According to PBEsol on HSE06 geometries, the Ga_Si–Co_i center in Si (silicon) (charge 0, spin 1, about C3v symmetry, nucleus: Si with 4 Si at 2.36 to 2.39 Å and 1 Co at 2.75 Å, 2.75 Å from the atom with the most spin, mean of 3 alike) (remark: the isotropic part lacks core polarization) has an isotropic part of the ²⁹Si hyperfine tensor of -9.02 MHz and an anisotropic ²⁹Si hyperfine constant b (A∥ = a + 2b) of -1.30 MHz.

At the PBEsol on HSE06 geometries level, Cl on C's site next to vanadium (V, which isn't a vacancy) on Si's site in 4H-SiC (P63mc) (4H polytype, charge 0, spin 1, on the quasi-cubic site of C and the quasi-cubic site of Si, about Cs symmetry, nucleus: Si with 4 C at 1.85 to 1.93 Å, 2.7 Å from the atom with the most spin) (remark: the isotropic part lacks core polarization) shows an isotropic part of the ²⁹Si hyperfine tensor of -20.2 MHz and an anisotropic ²⁹Si hyperfine constant b (A∥ = a + 2b) of -0.68 MHz.

According to DD-PBE0 on HSE06 geometries, the Mg_Si–Ti_Si center in β-silicon nitride (charge -1, spin 1/2, about C1 symmetry, nucleus: Si with 4 N at 1.73 to 1.74 Å, 3.33 Å from the atom with the most spin) (remark: the isotropic part lacks core polarization) has an isotropic part of the ²⁹Si hyperfine tensor of 3.36 MHz and an anisotropic ²⁹Si hyperfine constant b (A∥ = a + 2b) of -0.59 MHz.

At the r2SCAN on HSE06 geometries level, the Zr_Si–K_i center in α-quartz silica (P3_221) (charge 0, spin 1/2, about C1 symmetry, nucleus: Si with 4 O at 1.58 to 1.63 Å, 3.23 Å from the atom with the most spin) (remark: this charge is never the stable one; the isotropic part lacks core polarization) shows an isotropic part of the ²⁹Si hyperfine tensor of -6.61 MHz and an anisotropic ²⁹Si hyperfine constant b (A∥ = a + 2b) of -0.60 MHz.

At the DD-PBE0 on HSE06 geometries level, the Se_Si defect in zincblende SiGe (an ordered alloy, charge +1, spin 1/2, about Td symmetry, nucleus: Si with 4 Ge at 2.38 to 2.40 Å, 2.38 Å from the atom with the most spin, mean of 12 alike) (remark: the isotropic part lacks core polarization) shows an isotropic part of the ²⁹Si hyperfine tensor of 4.03 MHz and an anisotropic ²⁹Si hyperfine constant b (A∥ = a + 2b) of 0.12 MHz.